GW (G₀W₀@HSE06) gives MgLa2GeO6 (R-3) (at 20 GPa) a computed smallest direct gap of 6.741 eV.

r2SCANh predicts that trigonal ordered GaP$_{0.5}$As$_{0.5}$ (No. 156) (-1% biaxial strain in the (0001) plane) has a computed smallest direct gap of 1.948 eV. As measured, GaP0.5As0.5 (alloy, F-43m) has a smallest direct gap of 2.04 eV (polycrystal, 1e+17 carriers per cm³, 300 K, electroreflectance).

DFT-HSE06 gives orthorhombic MgCd$_{2}$Te$_{3}$ (No. 36) a computed smallest direct gap of 2.142 eV.

DFT-PBEsol gives monoclinic SnGeHgO$_{2}$Cl$_{2}$ (No. 8) (remark: doubtful) a computed smallest direct gap of 2.243 eV.